Simulation summary

Task: estimate the r²SCAN result for a neutral As vacancy (next to 4 Al) in InAl5As3Sb3 (P3m1) (36-atom cell).
Answer: mean outward relaxation of the nearest neighbours around the defect -0.219 angstrom and largest displacement of a host atom 0.735 angstrom

Q: What does PET-OMat-S (machine-learned potential) give for FeCo₂B (Pna2₁)?
A: The modulus of rigidity (Hill average) is 91.16 GPa, the E_VRH is 239.5 GPa, the highest Γ-point phonon frequency of the simulation cell is 616.2 1/cm, the mixing energy relative to Fe₃B and Co₃B in the Pnma structure is -7.286 meV atom⁻¹, the Voigt-Reuss-Hill Poisson ratio ν_VRH is 0.314 and the longitudinal wave speed c_L in a polycrystal is 6.460 km/s.

Q: What does HSE12 give for Sc₄Hf₃Zr₃Co₄ (P1̄)?
A: The electronic DOS in a window of about ±0.4 eV centered on the Fermi energy is 0.716 states/eV per atom.

Task: estimate the r²SCAN result for the I_Te defect (site 2 of 2) in a sheet of Mo₅S₇SeTe₂ (25% I-doped).
Answer: thickness between the outermost atoms 4.179 angstrom, mean dopant–neighbour distance over the 3 closest atoms 2.865 angstrom and change in the in-plane area per atom 0.330 %

Q: What does LDA give for the Ga_Al defect (next to 2 Al) in Y₃CuAl₃ (P1̄) (1 out of 12)?
A: The electronic DOS in a window of about ±0.4 eV centered on the Fermi energy is 0.868 states/eV per atom.

Task: estimate the PET-OMat-S (machine-learned potential) result for Pt₄Sn₃GeSe₄ (P1).
Answer: modulus of rigidity (Hill average) 49.97 GPa, E_VRH 129.4 GPa, highest Γ-point phonon frequency of the simulation cell 205.4 1/cm, mixing energy relative to PtSnSe and PtGeSe in the Pca21 structure 13.36 meV atom⁻¹, Voigt-Reuss-Hill Poisson ratio ν_VRH 0.295 and longitudinal wave speed c_L in a polycrystal 4.123 km/s

Task: estimate the r²SCAN result for the (112̄0) surface plane of SrCaCu₂As₂ (P3̄m1) (8.3 Å thick).
Answer: electron affinity (EA) 2.81 eV

Task: estimate the r²SCAN result for the (101̄0) surface plane of CaPtSn (P6̄2m) (6.4 Å thick).
Answer: electronic DOS in a window of about ±0.2 eV centered on the Fermi energy 0.430 states/eV per atom